| Crystal | Symmetry | Case | Theory | Remark | Total energy with respect to the P1 configuration with 32% unlike-atom pairs [meV/atom] |
|---|---|---|---|---|---|
| In2Ga2B4AsP7 | P1 | P1 ordering, 17% unlike pairs | PET-OMat-S (machine-learned potential) | doubtful: a label or description may not fit the structure that was computed | 5.342 |